First-principles data

According to GGA-PBEsol, the band of the umbrella of CH3 bonded to Si (3 modes per cell) at the reacting site before the step O-SiMe3* + SiH2Cl2 → O-SiH2Cl* + SiMe3Cl (earlier: SiMe3(NMe2) binds at O-H and loses NMe2 as HNMe2) on α-cristobalite SiO2(101) slab bearing 4.9 single silanols (≡Si-OH) per square nanometer of surface (1.6 nm² supercell) (remark: not checked against measurements) has an infrared intensity (per cell, field normal to the surface) of 21 km/mol.